DFT results

When O-vacancy defect in amorphous In2O3 is calculated with HISS + transition-state theory with r²SCAN prefactors (remark: a learned potential made the glass; not checked against measurements; some of HISS's saddles weren't converged), the standard deviation over samples of the activation energy of the defect's diffusivity (charge +2, 100 to 400 °C) is 0.21 eV.